4H-SiC, Be replacing Si (Be_Si), 4H polytype, charge 0, spin 1, on the hexagonal site of Si, about Cs symmetry, nucleus: Si with 4 C at 1.87 to 1.90 Å, 1.87 Å from the atom with the most spin, mean of 2 alike, the lower in isotropic coupling's size of 2 such; PBEsol on HSE06 geometries; integrated spin magnetization in the atom's Voronoi volume 0.011 electrons
monoclinic HfO2 [P21/c], Sn on Hf's site next to Sn on Hf's site, charge +1, spin 1/2, about C1 symmetry, nucleus: Sn with 6 O at 2.03 to 2.20 Å, part of the defect, 3.88 Å from the atom with the most spin; PBEsol on HSE06 geometries; integrated spin magnetization in the atom's Voronoi volume -0.001 electrons